Computed values

compound, functional, remark, result, lab value
P4/mmm PdHg(101) on P41212 TeO2(101), r2SCAN+rVV10 with HSE06 band edges, this method failed a lab check: a barrier's change between two metals on one substrate, φ_Bn 1.49 eV; φ_Bp 2.64 eV, -
Ti₅Si₃/CdTe(001) metal-semiconductor junction, r2SCAN with HSE06 band edges, this method failed a lab check: a barrier's change between two contacts on one III–V crystal; this method failed a lab check: a barrier's change between two nitrides or other such compounds on Si or Ge, φ_Bn 0.168 eV; φ_Bp 1.08 eV, -
Fm-3m TiN(100) on F-43m TaRuSb(100), r2SCAN+rVV10 with HSE06 band edges, this method failed a lab check: a barrier's change between two metals on one substrate, φ_Bn 0.541 eV; φ_Bp 0.706 eV, -
"YMg(110) on ScPdSb(100), lattice match 3", r2SCAN+rVV10 with HSE06 band edges, this method failed a lab check: a barrier's change between two metals on one substrate, φ_Bn 0.427 eV; φ_Bp -0.0268 eV, -
Co₂MnSi(110) on AlInN₂(100) [wurtzite (11-20)], r2SCAN+rVV10 with HSE06 band edges, this method failed a lab check: a barrier's change between two metals on one substrate, φ_Bn 0.617 eV; φ_Bp 1.90 eV, -
W₅Si₃(100) on Fe₂O₃(10-11), r2SCAN+rVV10 with HSE06 band edges, this method failed a lab check: a barrier's change between two metals on one substrate, φ_Bn 1.15 eV; φ_Bp 2.30 eV, -
TiAl/CdTe(001) metal-semiconductor junction, r2SCAN with HSE06 band edges, this method failed a lab check: a barrier's change between two contacts on one III–V crystal; this method failed a lab check: a barrier's change between two nitrides or other such compounds on Si or Ge, φ_Bn 0.460 eV; φ_Bp 0.783 eV, -
Ta(110) on KNdS₂(10-14), r2SCAN+rVV10 with HSE06 band edges, this method failed a lab check: a barrier's change between two metals on one substrate; 4f levels left out, φ_Bn 0.408 eV; φ_Bp 2.66 eV, -
Ni₃Ge/Ge(001) metal-semiconductor junction, r2SCAN with HSE06 band edges, -, φ_Bn 0.731 eV; φ_Bp -0.0788 eV, -
"YAg(111) on InSe(0001) [P6₃/mmc], lattice match 2", r2SCAN+rVV10 with HSE06 band edges, this method failed a lab check: a barrier's change between two metals on one substrate, φ_Bn 0.973 eV; φ_Bp 0.149 eV, -
Ru(0001) on a polar orthorhombic hafnia-structured ZrO₂(210) substrate, r2SCAN+rVV10 with HSE06 band edges, -, φ_Bn 2.35 eV, -
HfSi/Ge(001) metal-semiconductor junction, r2SCAN with HSE06 band edges, -, φ_Bn 0.541 eV; φ_Bp 0.111 eV, -
In/Si(111) metal-semiconductor junction, r2SCAN with HSE06 band edges, -, φ_Bn 0.734 eV; φ_Bp 0.385 eV, "In on Si: Schottky barrier for electrons = 0.66 eV (n-type Si, electrochemically deposited polycrystalline metal, I-V)"
cubic TaN(100) on Si(100), r2SCAN+rVV10 with HSE06 band edges, this method failed a lab check: a barrier's change between two metals on one substrate, φ_Bn 0.692 eV; φ_Bp 0.424 eV, -
Pm-3m Sc3InN(110) on P21/c LaTaO4(100), r2SCAN+rVV10 with HSE06 band edges, this method failed a lab check: a barrier's change between two metals on one substrate, φ_Bn 0.166 eV; φ_Bp 4.83 eV, -
YH₂(111) on SnO(001), r2SCAN+rVV10 with HSE06 band edges, this method failed a lab check: a barrier's change between two metals on one substrate, φ_Bn -0.254 eV; φ_Bp 0.496 eV, -
Pt/AlGaSb₂(110) metal-semiconductor junction, r2SCAN with HSE06 band edges, this method failed a lab check: a barrier's change between two contacts on one III–V crystal; this method failed a lab check: a barrier's change between two nitrides or other such compounds on Si or Ge, φ_Bn 0.538 eV; φ_Bp 0.310 eV, -
Pmmn Ag3Sn(001) on Pna21 ZnCl2(110), r2SCAN+rVV10 with HSE06 band edges, this method failed a lab check: a barrier's change between two metals on one substrate, φ_Bn 2.06 eV; φ_Bp 3.51 eV, -
Pt₃Si(11-1) on GaAsO₄(0001), r2SCAN+rVV10 with HSE06 band edges, this method failed a lab check: a barrier's change between two metals on one substrate, φ_Bn 0.830 eV; φ_Bp 4.48 eV, -
Sb(0001) on BaSiO₃(001), r2SCAN+rVV10 with HSE06 band edges, this method failed a lab check: a barrier's change between two metals on one substrate, φ_Bn 3.87 eV; φ_Bp 2.59 eV, -
Co2Si on AlSb(110), r2SCAN with HSE06 band edges, this method failed a lab check: a barrier's change between two contacts on one III–V crystal; this method failed a lab check: a barrier's change between two nitrides or other such compounds on Si or Ge, φ_Bn 0.703 eV; φ_Bp 0.868 eV, -
MoSi₂/ZnSe(110) metal-semiconductor junction, r2SCAN with HSE06 band edges, this method failed a lab check: a barrier's change between two contacts on one III–V crystal; this method failed a lab check: a barrier's change between two nitrides or other such compounds on Si or Ge, φ_Bn 0.976 eV; φ_Bp 1.32 eV, -
Cu(001) on an anatase-structured TiO₂(101) substrate, r2SCAN+rVV10 with HSE06 band edges, -, φ_Bn 0.155 eV, -
SrNbO₃(010) on PbZrO₃(001), r2SCAN+rVV10 with HSE06 band edges, this method failed a lab check: a barrier's change between two metals on one substrate, φ_Bn -0.219 eV; φ_Bp 3.75 eV, -